Calculated properties

When a pair made of a Si atom occupying a B lattice site and a Be atom occupying a B lattice site in h-boron nitride in P63/mmc (at the measured lattice, charge -1, spin 1/2, about C1 symmetry, nucleus: N with 2 B at 1.41 to 1.44 Å and 1 Si at 1.70 Å, 1.7 Å from the atom with the most spin) is calculated with PBEsol on HSE06 geometries (remark: this charge is never the stable one), the ¹⁴N Fermi contact hyperfine constant is 18.1 MHz, the axial part b of the ¹⁴N hyperfine interaction (A∥ = a_iso + 2b) is 2.70 MHz, the CQ(¹⁴N) is -0.92 MHz and the local spin population from Voronoi analysis is 0.055 electrons. When Ca on Al's site next to Li on Al's site in wurtzite AlN in P63mc (charge 0, spin 1/2, about C1 symmetry, nucleus: N with 1 N at 1.39 Å, 2 Al at 1.95 to 1.96 Å and 1 Li at 1.96 Å, 1.39 Å from the atom with the most spin) is calculated with PBEsol on HSE06 geometries, the ¹⁴N Fermi contact hyperfine constant is 7.88 MHz, the axial part b of the ¹⁴N hyperfine interaction (A∥ = a_iso + 2b) is 18.6 MHz, the CQ(¹⁴N) is -4.05 MHz and the local spin population from Voronoi analysis is 0.363 electrons.